First-principles data

Calculations on one impact of a neutral 25 eV Ar atom on (2×1)-reconstructed Si0.5Ge0.5(100) surface with every dimer atom capped by a single Cl (perpendicular incidence, target point 0.1 Å from the highest Si, line 0.64 Å from Cl lying 1.9 Å above the top and 0.10 Å from Si lying at the top, substrate at 0 K, depth zero at the host's highest atom and negative above it) with r²SCAN molecular dynamics (remark: one trajectory, not a mean) yield an instantaneous separation r between the projectile and its nearest neighbour at 43.1 fs of 2.66 Å, an instantaneous separation r between the projectile and its nearest neighbour at 60.6 fs of 2.28 Å, an instantaneous separation r between the projectile and its nearest neighbour at 129.9 fs of 3.05 Å, an instantaneous separation r between the projectile and its nearest neighbour at 255.3 fs of 3.63 Å, an instantaneous separation r between the projectile and its nearest neighbour at 381.3 fs of 3.34 Å and an instantaneous separation r between the projectile and its nearest neighbour at 465.3 fs of 3.46 Å.

With r²SCAN, we obtain for antimony diffusion via vacancies in Ru2Al3 (I4/mmm, #139) (starting from an Sb_Ru–V_Ru pair, whose minimum-energy arrangement puts Sb on the Al sublattice) (remark: not checked against measurements; the host rearranges differently round the pair and the lone vacancy) an impurity–vacancy binding energy (positive if attractive) of 0.93 eV.

Calculations on a Zn atom (neighbours O at 1.94, 1.96 and 2.02 Å; H at 1.69 Å; nearest metal Ga at 3.08 Å; 1.69 Å from the defect) at an O vacancy holding one H (charge 0; as H on metal; the missing O was bonded to 1 In, 1 Ga and 1 Zn; nearest metals Ga at 1.9 Å, Zn at 2.0 Å, In at 2.1 Å, In at 3.2 Å and In at 3.2 Å) in amorphous In-Ga-Zn-O (In:Ga:Zn = 2:3:1) with LAK on r²SCAN geometries (remark: a learned potential made the glass; it may ionize in a larger cell; this form is never the stable one in HSE06) yield an integrated s spin density within the atom's PAW sphere of 0.011 electrons, a p spin population ρp inside the atom's PAW sphere of 0.010 electrons and a d component of the site-projected spin magnetisation (PAW sphere) of 0.003 electrons.

With r²SCAN, we obtain for a pair of substitutional Si and Ti atoms on the Cu sublattice of Cu (Fm-3m, #225) (108-site supercell, pair separation 3.57 Å, lattice-site separation 3.57 Å, 4 common host neighbors) a minimum Ti-Cu distance of 2.57 Å and an off-center displacement of Ti of 0.01 Å.

With r²SCAN on r²SCAN+rVV10 geometries, we obtain for intact adsorbed hexafluoroacetylacetone (enol) on clean MgO(100) (θ = 0.71 nm⁻²) (remark: at best metastable, as a reacted form is lower; a bond of the surface opens) a vacuum level with the adsorbate relative to that of the adsorbate-free surface of 0.96 eV.

With PBEsol on HSE06 geometries, we obtain for a manganese-on-gallium substitution complexed with the gallium vacancy in GaN (charge 0, spin 5/2, about Cs symmetry, nucleus: N with 3 Ga at 1.92 to 1.93 Å, 3.86 Å from the atom with the most spin, mean of 2 alike) (remark: may be spin-contaminated; not a gapped ground state in this method) an isotropic hyperfine parameter A_iso of ¹⁴N of 4.79 MHz, a dipolar hyperfine coupling T of ¹⁴N (A∥ = A_iso + 2T) of 5.81 MHz, a ¹⁴N nuclear quadrupole coupling constant of 2.50 MHz and an integrated spin magnetization in the atom's Voronoi volume of 0.648 electrons.

Calculations on IrCl(CO)3 on the (111) surface of iridium precovered with 5.8 NH species per nm² (surface cell area 1.03 nm²) with RPBE//rev-vdW-DF2 (remark: the same calculation in rev-vdW-DF2 missed its lab check on clean surfaces; a bond is so stretched that an adsorbate may be little more than its pieces; the layer rearranges into a higher form than its reference, and a lower one may exist; it may split as it lands) yield an adsorption energy penalty vs. the clean surface (positive = weaker binding) of 0.62 eV.

Calculations on gaseous ZnMe2(PH3) (name: dimethyl(phosphine)zinc) with binary-encounter-Bethe (BEB) theory on G0W0 levels//ωB97X-D3(BJ) (remark: not checked against measurements) yield a total electron-impact ionization cross section Q_ion(70 eV) of 14.9 Å², a total electron-impact ionization cross section Q_ion(100 eV) of 14.5 Å², a total electron-impact ionization cross section Q_ion(200 eV) of 11.6 Å², a total electron-impact ionization cross section Q_ion(500 eV) of 7.10 Å² and a total electron-impact ionization cross section Q_ion(1000 eV) of 4.42 Å².

Calculations on Cl loss from Ti(CH3)Cl3* to give Ti(CH3)Cl2* and Cl* on the Al-terminated (110) facet of Al3Ti already carrying 17.1 H adatoms per nm² (surface cell area 1.4 nm²) with r²SCAN+rVV10//rev-vdW-DF2 (remark: the same calculation in rev-vdW-DF2 missed its lab check on clean surfaces' barriers; the search may have missed a lower arrangement of the layer; it binds differently on the clean surface) yield a transition-state energy relative to that on the clean surface, both referenced to the gas phase of 0.80 eV.

With HSE, we obtain for an aluminum-on-silicon substitution complexed with a phosphorus-on-silicon substitution in sinoite (Si2N2O) (charge -1, spin 1/2, about C1 symmetry, nucleus: O with 2 Si at 1.61 to 1.62 Å, 3.88 Å from the atom with the most spin) (remark: this charge is never the stable one) a p contribution to the site's PAW-sphere spin magnetisation of 0.003 electrons.

With HISS, we obtain for a manganese-on-boron substitution in cubic BN (total magnetization (μB): 3 for q = +1, 4 for q = 0, metastable minimum for q = +1) (remark: such values missed their lab check) a lattice relaxation energy in charge state +1, starting from the relaxed structure of charge state 0 of 0.60 eV, a Huang–Rhys factor S for relaxation in charge state +1 from the geometry of charge state 0 of 7.7, an effective phonon frequency ħΩ for charge state +1 in the +1/0 configuration coordinate diagram of 66 meV, a lattice relaxation energy in charge state 0, starting from the relaxed structure of charge state +1 of 0.64 eV, a Huang–Rhys factor S for relaxation in charge state 0 from the geometry of charge state +1 of 7.9 and an effective phonon frequency ħΩ for charge state 0 in the +1/0 configuration coordinate diagram of 70 meV.

With HSE, we obtain for In substituting for Hf near the a-HfO2/a-InGa3Zn2O8 interface (6-coordinated site (all O) in amorphous HfO2, 0.4 Å away from interface 1) (remark: one site in one model) a net spin magnetic moment in charge state -1 of 0.00 μB, an In–O bond length, the shortest bond of the In atom, in charge state -1 of 2.069 Å and an IAO charge of the In atom, charge state -1 of 1.24 e.

With PBE0-D3(BJ)//ωB97X-D3(BJ), we obtain for the protonolysis channel of the gas-phase PtF6 + (CH3)2NNH2 reaction leading to Pt(CH3N(CH3)NH)F5 + HF (remark: the same calculation in ωB97M-V missed its lab check on transition metals' reaction enthalpies; strong spin-orbit coupling is left out) a heat of reaction ΔH at 298 K of -413.1 kJ mol⁻¹.

Calculations on the reaction B-N-H* + SiH2Cl2 → B-N-SiH2Cl* + HCl (next cycle's ligand exchange; following N-H* + BCl3 → N-BCl2* + HCl and then N-BCl2* + NH3 → N-BCl(NH2)* + HCl and then N-BCl(NH2)* + NH3 → N-B(NH2)2* + HCl; the grafted B is bonded to one NH of the surface) on β-Si3N4(0001) with NH2 at 6.0 × 10¹⁴ cm⁻² and NH at 6.0 × 10¹⁴ cm⁻² (1.50 nm² supercell) with transition-state theory on r²SCAN+rVV10 (remark: this method missed its lab check on barriers; the products lie above the transition state) yield a log10 of the gas-surface reaction rate per available site (s⁻¹) at a reactant partial pressure of 1 Torr and 100 °C of 2.5, a log10 of the gas-surface reaction rate per available site (s⁻¹) at a reactant partial pressure of 1 Torr and 200 °C of 2.1, a log10 of the gas-surface reaction rate per available site (s⁻¹) at a reactant partial pressure of 1 Torr and 300 °C of 1.9, a log10 of the gas-surface reaction rate per available site (s⁻¹) at a reactant partial pressure of 1 Torr and 400 °C of 1.8, a log10 of the rate constant (s⁻¹) for reaction from the adsorbed state at 100 °C of 6.4 and a log10 of the rate constant (s⁻¹) for reaction from the adsorbed state at 200 °C of 7.8.

Calculations on the etch step *Al + *NH2 + HF(g) + NH3(g) → *Al-F + NH3(g) + NH3(g) (HF turning NH2 into NH3, with NH3 as the proton's relay) on AlN(10-10), with one NH2 on each top Al and one H on each top N (0.93 nm² cell) with HSE06-D3(BJ)//r²SCAN+rVV10 (remark: not checked against measurements; a barrierless path may exist; a higher saddle may lie on the way; the saddle covers only a later part of the step) yield a forward barrier from the starting geometry of the path of 0.44 eV and a ΔETS vs. isolated reactants of -0.93 eV.

With PBEsol on HSE06 geometries, we obtain for Rh on Ge's site in rutile GeO2 (P42/mnm) (charge +1, spin 1, about D2h symmetry, nucleus: Ge with 6 O at 1.85 to 1.90 Å, 3.47 Å from the atom with the most spin, mean of 4 alike) (remark: the isotropic part lacks core polarization) an isotropic ⁷³Ge hyperfine constant of 0.62 MHz and a b(⁷³Ge) (hyperfine tensor with A∥ = a + 2b) of -0.08 MHz.

Calculations on an N atom (in C4H12HfN2; bonded to 2 C and Hf) of the adsorbed product of the step Hf(NMe2)3* → Hf(NMe2)2* + NMe2* (earlier: Hf(NMe2)4 dissociates at its bond to NMe2) on bare TiN(100) (coverage 0.86 per nm²) with r²SCAN ΔSCF on r²SCAN+rVV10 geometries (remark: its lab check passed, but had no case like this; the program warned about the relaxation's electronic state; the product may have lower forms; the hole is probably overscreened in this small cell) yield an EB(N 1s) (EF = 0, calibrated to one experimental line) of 398.48 eV, a N 1s core-level shift with respect to the substrate line of 1.27 eV and a final-state contribution to the N 1s core-level shift relative to the substrate peak of 1.38 eV.

Calculations on the aqueous cleavage of the Si-C bond of SiF3-C≡CH (a cluster model of a low-k film, as made or after a plasma) by water (neat H₂O, associative path, 3 added explicit H₂O) with ωB97M-V/C-PCM//B3LYP-D4 (remark: this method missed its lab check; no saddle was found, so a constrained structure stands in for it; in ωB97M-V/SMD it lies below a neighboring minimum, so is no barrier from that side) yield a relative Gibbs energy of TS1 (Si-O formation, 25 °C, separated reactants taken as zero) of 24.6 kJ mol⁻¹.

With LAK on r²SCAN geometries, we obtain for a Zn atom (bonded to 4 O; 3.74 Å from the defect) at interstitial H (charge -1; as H on metal; nearest metals Zn at 1.7 Å, In at 1.9 Å, Zn at 2.2 Å, Zn at 3.3 Å and In at 3.5 Å) in amorphous In-Ga-Zn oxide (In:Ga:Zn = 5:1:6) (remark: such values missed their lab check; a learned potential made the glass; usually not the lowest form at this charge) a zinc-67 quadrupolar coupling C_Q of -23.4 MHz.

Calculations on an O atom (of a hydroxyl; neighbours Zn at 2.06 Å (which has 5 O), Zn at 2.14 Å (6 O), In at 2.18 Å (6 O); H at 0.972 Å; 0.97 Å from the defect) at interstitial H (charge +1; as a hydroxyl; nearest metals Zn at 2.5 Å, Zn at 2.5 Å, Zn at 2.5 Å, In at 2.7 Å and In at 2.8 Å) in amorphous In-Zn oxide (In:Zn = 1:1) with LAK on r²SCAN geometries (remark: such values missed their lab check; a learned potential made the glass; includes a lasting rearrangement of the glass) yield a C_Q (e²qQ/h) of ¹⁷O of -6.68 MHz and an EFG tensor asymmetry of 0.05.

Calculations on an O atom (bonded to 4 Hf at 2.06 to 2.26 Å; 2.6 Å from the defect's centre; 2.4 Å into the monoclinic HfO2 from the interface) at an O vacancy (charge -2; 3.5 Å into the monoclinic HfO2 from the interface) in a stack of HfO2 (monoclinic, (001) orientation) on SiO2 (amorphous) with HSE (remark: one small model of the interface) yield an IAO-derived net atomic charge q(O) in the ground state of -0.76 e.

With r²SCAN molecular dynamics, we obtain for the recoil ejection of Ru from the surface of O/Ru(0001) at a coverage of 5.3 atoms/nm² (0 K, 0.76 nm² cell, one trajectory: Ru kicked outward along the normal with 11.19 eV, 9 Ru-Ru and 2 Ru-O bonds to the surface, 1.21 Å below the topmost atom) a local magnetic moment in the atomic spheres of the Ru at 111.2 fs of 2.88 μB, a local magnetic moment in the atomic spheres of the Ru at 144.2 fs of 3.34 μB and a local magnetic moment in the atomic spheres of the Ru at 186.2 fs of 3.43 μB.

Calculations on C_O + H near the interface of amorphous SiO2 on amorphous InGaZnO4 (distance from interface 2 into the amorphous InGaZnO4: 6.4 Å) with TASK (remark: one site in one model; the glass itself may hold the carrier; includes a wider rearrangement of the stack; an unsure charge correction; its depth differs with its charge; the same calculation in HSE06 missed its lab check) yield an ε(+5/+3) − E_VBM, a-InGaZnO4 of 2.12 eV.

Calculations on interstitial H in amorphous In-Sn oxide (In:Sn = 9:1) (153-atom sample no. 4) with HSE06 + transition-state theory with r²SCAN prefactors (remark: a learned potential made the glass; the activation energy is too high, to judge by measurements on In-Ga-Zn oxides) yield an Ea from an Arrhenius fit of the defect diffusivity over 100–400 °C, charge state +1 of 0.94 eV and a log10 D0 (cm²/s), q = +1, 100–400 °C of -2.8.